Task: estimate the DFT (LDA) result for Ca2MgO3 (P-3m1).
Answer: computed smallest valence-to-conduction band gap at the same k-point 4.499 eV

Task: estimate the DFT (LDA) result for cubic rhenium aluminum germanide (Re<sub>6</sub>AlGe) (Pm-3) (remark: doubtful: it includes the strain energy of another functional's geometry).
Answer: formation energy per atom 0.28 eV per atom

Q: What does PET-OMat-S+D3(BJ) (machine-learned potential) give for trigonal zirconium vanadium iodide (ZrVI<sub>6</sub>) (P-31m) (under 8 GPa pressure) (remark: not the ground state)?
A: The lowest optical phonon frequency at Γ (imaginary shown as negative) is 70.51 cm⁻¹.

Task: estimate the DFT (PBEsol) result for tetragonal Y<sub>3</sub>Co<sub>2</sub>Ga intermetallic (P4/mmm).
Answer: magnetization M 0.16 μB/atom

Q: What does hybrid DFT (HSE06) give for rhombohedral strontium palladium hydride (SrPdH<sub>6</sub>) (R-3m)?
A: The lowest optical phonon frequency at Γ (imaginary shown as negative) is 86.06 cm⁻¹.

Task: estimate the DFT (r2SCAN) result for tetragonal Ge<sub>4</sub>SeTe<sub>3</sub> (P4/mmm).
Answer: formation energy per atom -0.01 eV per atom

Q: What does PET-MAD-S 1.6 (machine-learned potential) give for Ga3AlNP3 (Pmm2)?
A: The lowest optical phonon frequency at Γ (imaginary shown as negative) is 92.73 cm⁻¹.

Task: estimate the DFT (r2SCAN) result for hexagonal SrKCO<sub>3</sub>F (P-6m2) (under biaxial strain of -3% in the (0001) plane, other dimensions fixed).
Answer: strain-induced change in total energy 15.01 meV/atom and avg. in-plane stress (+ = tension) -4.944 GPa

Q: What does DFT (PBEsol) give for tetragonal MnCoAl<sub>4</sub> intermetallic (P4/mmm)?
A: The mean atomic volume is 12.8 Å3/atom.

Q: What does PET-OMAD-S (machine-learned potential) give for rhombohedral platinum boride (Pt<sub>3</sub>B<sub>2</sub>) (R-3c) (remark: without LO-TO splitting)?
A: The ω<sub>max</sub>(Γ) is 579 cm⁻¹.

Q: What does hybrid DFT (HSE06) give for rhombohedral zinc chromium fluoride (ZnCrF<sub>6</sub>) (R-3) (under uniaxial strain of +2.4% in the [0001] direction)?
A: The largest single-site spin moment (m<sub>max</sub>) is 1.737 Bohr magnetons, the strain-induced change in total energy is 1.471 meV/atom and the uniaxial tensile stress (negative in compression) is 1.572 GPa.

Q: What does PET-OMat-S (machine-learned potential) give for orthorhombic cesium potassium hydride (Cs<sub>3</sub>KH<sub>4</sub>) (Cmmm)?
A: The formation energy per atom is -0.18 eV per atom.

Q: What does DFT (PBEsol) give for tetragonal Ti<sub>2</sub>HfGa<sub>5</sub> intermetallic (I4mm)?
A: The mean atomic volume is 16.0 Å3/atom.

Q: What does DFT (PBEsol) give for tetragonal calcium yttrium indium carbide (CaY<sub>2</sub>InC) (P4/mmm)?
A: The formation energy per atom is -0.38 eV per atom.

Q: What does r²SCAN-L give for CsCl-type RuSi (Pm-3m)?
A: The density of states within about 0.2 eV of the Fermi energy is 0.143 states/eV per atom.

Task: estimate the RPA@r²SCAN result for Ta2Cu (I4/mmm).
Answer: formation energy per atom 0.09 eV per atom